[HSE] a-HfO₂ on a-InGa₃Zn₂O₈, added F atom (bonded to 1 Zn at 2.16 Å and 2 Hf at 2.25 to 2.50 Å; at the interface) at an O vacancy with added 2 F (charge 0; 0.2 Å into the amorphous HfO2 from the interface) in a stack (remark: one small model of the interface; includes a wider rearrangement of the stack; a lower structure may be missing): IAO partial charge on F in the ground state = -0.63 e